Computed values

Measurements on HfSiO4 (amorphous) find a band gap of 6.0 eV.
Q: What does DD-RSH-CAM with spin-orbit coupling give for zircon-type hafnium silicate?
A: The calculated bandgap energy is 8.95 eV.

Task: estimate the r²SCANh result for CaSiTeO₆ [P312, #149].
Answer: calculated bandgap energy 5.40 eV

Task: estimate the r2SCAN meta-GGA result for Sc₆SiS₅ [C2/m, #12].
Answer: ΔHf -1.92 eV per atom

Q: What does r2SCAN meta-GGA give for Pr2ZnAl [P4/mmm]?
A: The volume per atom is 26.1 Å3/atom.